Simulation summary

transition-state theory on ωB97M-V//r2SCAN+rVV10 predicts that the reaction O-[C3H9Si]* + ZnEt2 → O-ZnEt* + [C3H9Si]Et (ZnEt2 = diethylzinc) at a full inhibitor layer of (dimethylamino)trimethylsilane (bound by SiMe3(NMe2) + H* → SiC3H9* + C2H7N; 2.5 per nm²) on amorphous HfO2 with 6.7 OH per nm² (1.19 nm² cell, gas at 10 Pa) (remark: not checked against measurements; one patch of a glass that a learned potential made; with estimated vibrations) has a log10 k_fwd (k_fwd in s⁻¹, adsorbed reactant) at 250 °C of -9.1.
r2SCAN+rVV10 predicts that the reaction [C6H6N]* + Ru(chd)(CO)3 → [C6H6N]Ru(chd)(CO)2* + CO (Ru(chd)(CO)3 = tricarbonyl(1,3-cyclohexadiene)ruthenium) at a full inhibitor layer of aniline (bound by aniline → C6H6N* + ½ H2; 4.5 per nm²), less one molecule per cell, on clean TiN(100) surface (surface cell area 1.78 nm²) (remark: a spectator ligand has slipped on or left its metal; an unconfirmed saddle) has a d(Ru–N) of the reacting pair at the TS of 2.28 Å and a d(Ru–C) of the reacting pair at the TS of 3.36 Å.
transition-state theory on rev-vdW-DF2//r2SCAN+rVV10 predicts that methoxo(methyl)bis(methylcyclopentadienyl)hafnium adsorbed on α-cristobalite SiO2(101) (Si-H coverage 4.9 nm⁻²) (surface cell area 1.63 nm²) (remark: not checked against measurements) has a common logarithm of k_des in s⁻¹ for the molecularly adsorbed species leaving intact at 150 °C of 12.8.
r2SCAN+rVV10 predicts that a full inhibitor layer of chlorotrimethylsilane (bound by SiMe3Cl → SiC3H8Cl* + ½ H2) on bare Ru(0001) slab (inhibitor coverage 2.5 nm⁻² (molecules), 1.57 nm² cell) (remark: a molecule has in effect broken) has a vdW surface coverage fraction of 0.87, a maximum pinhole diameter of 1.7 Å and a mean molecular height above the surface, measured to the topmost atom of 5.0 Å.
transition-state theory on rev-vdW-DF2//r2SCAN+rVV10 predicts that bis(cyclopentadienyl)dimethylhafnium adsorbed on a full inhibitor layer of butanethiol (bound by BuSH → C4H9S* + ½ H2; 6.1 per nm²), less one molecule per cell, on bare W(110) slab (at a gas pressure of 10 Pa, in a 1.48 nm² simulation cell) (remark: not checked against measurements; the reference layer relaxed to a lower form; with estimated vibrations) has a log10 of the fractional coverage of physisorbed or chemisorbed intact molecules in equilibrium with the gas at 250 °C, not counting reactions of -9.8.